DFT results

Q: What does DFT-HSE06 give for O-deficient site (V_O) with added Se close to the a-SiO2/a-InGaZnO4 interface (0.8 Å into the amorphous InGaZnO4 from interface 1) (remark: one site in one model; not checked against measurements)?
A: The Eb(Se) at constant q = +1 (vs. free Se atom, Eb > 0 means bound) is 2.86 eV and the Eb(Se) at constant q = 0 (vs. free Se atom, Eb > 0 means bound) is 3.76 eV.